DFT results

Zn2Be4S3Se3 in P3m1 / PBEsol / K0: 80 GPa
Li-Ga-Sn compound LiGaSn in Fmmm / PBEsol / K0: 36 GPa
Y-Pd-Al compound YPdAl2 in Cmcm / PBEsol / K0: 100 GPa
Cd2KCsSPo2 in Cm / PBEsol / K0: 16 GPa
Sc2Cu3RhSi4 (scandium copper rhodium silicide) in C222 / PET-OMat-S (machine-learned potential) / K0: 130 GPa
RbHgAlF6 (rubidium mercury aluminum fluoride) in P312 / HISS+SOC / K0: 33 GPa
AlIn2BAs4 in Amm2 / PET-OMAD-S (machine-learned potential) / K0: 68 GPa
Mg2HfO4 (magnesium hafnium oxide) in C2/m / PET-OMAD-S (machine-learned potential) / K0: 137 GPa
W3NbSi8 (tungsten niobium silicide) in P4/mmm / PBEsol / K0: 220 GPa
PbSnGe3Si3 in Pm / LDA / K0: 68 GPa
B3P2N in P3m1 / HSE06 / K0: 206 GPa
Pd2NiGa in P4/mmm / r²SCAN / K0: 181 GPa
In6PAs4Sb in Pmm2 / PET-OMAD-S (machine-learned potential) / K0: 53 GPa
ScTiMn4 in F-43m / PBEsol / K0: 203 GPa
Pd3Se2 (palladium selenide) in R32 / MACE-MPA-0 (machine-learned potential) / K0: 65 GPa
CaPd2Zn2 in I4/mmm / HSE06 / K0: 74 GPa
AuIrO2 in P63/mmc / HISS / K0: 214 GPa
Sr-Ni compound SrNi in P63/mmc / SevenNet-0 (machine-learned potential) / K0: 42 GPa
As2SSe2 in Immm / PBEsol / K0: 54 GPa
RuGe (ruthenium germanide) in Pm-3m / PET-OMAD-S (machine-learned potential) / K0: 217 GPa
ordered Hg0.5Zn0.5S in Pna21 / PET-MAD-S 1.6 (machine-learned potential) / K0: 64 GPa
Ti-Cu-Al compound Ti2CuAl3 in P3m1 / PBEsol / K0: 106 GPa
PtAu2Cu4 in I4/mmm / PBEsol / K0: 164 GPa
PbGeSi3 in R3m / PET-OMat-S (machine-learned potential) / K0: 57 GPa
CsIrO2 in R-3m / PBEsol / K0: 130 GPa
HgMg5S4Te2 in R3 / HISS / K0: 51 GPa
ZrSc7As4 (zirconium scandium arsenide) in I-42m / PBEsol / K0: 95 GPa
KHI2 in R-3m / HSE06 / K0: 7 GPa
Hg8S6SeTe in R3m / Stillinger-Weber (force field) / K0: 62 GPa
Ta-V-Al compound TaVAl2 in P4/mmm / MACE-MPA-0 (machine-learned potential) / K0: 171 GPa
ordered Bi2Se0.5Te2.5 in C2/m / SevenNet-0+D3(BJ) (machine-learned potential) / K0: 39 GPa
ScAgTe2 (scandium silver telluride) in P-421m / r²SCAN / K0: 51 GPa